{"formula": "amorphous InGaZnO4 of low density (5.24 g/cm³)", "case": "O atom (bonded to 4 In; 2.99 Å from the defect) at an O vacancy holding two H (charge 0; as two H on metals; the missing O was bonded to 2 In and 1 Ga; nearest metals Ga at 1.8 Å, In at 2.3 Å, In at 2.4 Å, Ga at 3.2 Å and Ga at 3.4 Å)", "xc": "HSE06 on r2SCAN geometries", "remark": "such values missed their lab check; a learned potential made the glass", "¹⁷O quadrupole coupling C_Q (eQV_zz/h) [MHz]": 3.44}